DFT results

Q: What does PBEsol give for Nb1 Ta1 W6 (space group No. 123) (ε_biax = +3% in the (001) plane)?
A: The mean atomic volume is 17 Å3/atom.

Task: estimate the PBEsol result for Ba1 Ca5 O6 (space group No. 12) ((001) plane strained biaxially by +3%, remaining dimensions unchanged) (remark: doubtful).
Answer: effective mass of electrons 0.56 m0

Q: What does r2SCAN give for Sn1 Te1 (space group No. 194) (starting prototype: wurtzite)?
A: The crystallographic density Dx is 5.065 g/cm³, the ⟨dNN⟩ is 3.111 angstrom, the a is 5.388 angstrom, the cell parameter along the c axis is 6.423 angstrom and the closest interatomic contact involving tin is 3.111 angstrom.
Experimentally, Sn1 Te1 (NaCl type, Fm-3m) has a density of 6.43 g/cm³.

Q: What does MACE-MPA-0 (machine-learned potential) give for Co2Ni3Si10 (space group Immm)?
A: The compression modulus is 183 GPa.

Q: What does r2SCAN give for Cd3ZnSe3Te (space group Pm)?
A: The a is 7.078 angstrom, the length of lattice vector b is 4.337 angstrom, the cell parameter along the c axis is 7.493 angstrom, the crystallographic density Dx is 5.539 g/cm³, the ⟨dNN⟩ is 2.580 angstrom and the interaxial angle β in the conventional cell is 90.32 degrees.

Q: What does r2SCAN give for Co2 Ge3 Ni5 Si1 (space group No. 156) ([1-100]–[11-20] shear strain: +5.4%)?
A: The ⟨dNN⟩ is 2.304 angstrom, the minimum first-shell coordination distance d_min of Co is 2.237 angstrom and the longest Co bond length in the first coordination shell is 2.694 angstrom.

Task: estimate the MS-PBEl result for As4 Ga2 Mg1 Sr2 (space group No. 12) ([100]–[010] shear strain: +1.5%).
Answer: electronic density of states near the Fermi level (within about 0.2 eV) 0.108 states/eV per atom

Task: estimate the PBEsol result for Al1 Ga1 (space group No. 63) (remark: without LO-TO splitting).
Answer: highest Γ-point phonon frequency 274 cm-1

Task: estimate the r2SCAN result for Fe2 Nb1 Ti3 (space group No. 123).
Answer: calculated energy gap 0.0 eV

Q: What does r2SCAN give for Cd2 Ga1 Li1 Te4 (space group No. 82) (remark: without LO-TO splitting)?
A: The highest Γ-point phonon frequency is 331 cm-1.

Task: estimate the r2SCAN result for As5 Ir5 Ta4 (space group No. 82).
Answer: mean atomic volume 19 Å3/atom

Q: What does PBEsol give for Ag2 Cd1 Pb1 S1 Se3 (space group No. 38)?
A: The mean atomic volume is 27 Å3/atom.

Task: estimate the PBEsol result for F1 K3 Se1 (space group No. 221) (at the lattice parameters of K3TeF).
Answer: effective mass of electrons 0.29 m0

Task: estimate the HSE06+D3(BJ) result for C6H6BrN (space group P21/m).
Answer: calculated energy gap 4.9 eV

Q: What does TPSS give for Ag1 Ba1 Ga1 Pd1 (space group No. 160) (remark: doubtful: it includes the strain energy of another functional's geometry)?
A: The heat of formation is -0.4 eV atom⁻¹.

Q: What does r2SCAN give for Co1 Cs1 S2 (space group No. 160) (at the lattice parameters of CsIrS2)?
A: The ⟨dNN⟩ is 2.650 angstrom and the mean distance between the cobalt site and the 6 closest atoms is 2.410 angstrom.

Q: What does PBEsol give for Fe1 I1 Na1 O6 (space group No. 149) (at a pressure of 5 GPa)?
A: The magnetic moment per atom is 0.2 μB per atom.

Q: What does r2SCAN give for As5 Ba4 Sn2 (space group No. 10)?
A: The electronic density of states near the Fermi level (within about 0.4 eV) is 0.471 states/eV per atom.

Task: estimate the CHGNet 0.3.0 (machine-learned potential) result for Al2 Ir1 (space group No. 225) (+2% axial strain along [111] at fixed cross-section).
Answer: E(ε) − E(0) 2.963 meV/atom and uniaxial normal stress (compression negative) 2.763 GPa

Q: What does LDA give for IrCr2SbO8 (space group Cmmm)?
A: The magnetic moment per atom is 0.3 μB per atom.

Q: What does PET-OMAD-S+D3(BJ) (machine-learned potential) give for BeCd6Se7 (space group R3)?
A: The compression modulus is 59 GPa.

Task: estimate the SOGGA result for As1 Ca1 Pd1 (space group No. 187).
Answer: electronic density of states near the Fermi level (within about 0.2 eV) 0.425 states/eV per atom and average band velocity magnitude at EF 6.453 10⁵ m/s

Task: estimate the HSE12s result for As4 Ga1 In5 P2 (space group No. 99) (at a pressure of 4.5 GPa).
Answer: calculated energy gap 0.0 eV

Q: What does vdW-DF2 give for Ir3 Pt1 Si4 Zr2 (space group No. 115)?
A: The heat of formation is -0.7 eV atom⁻¹.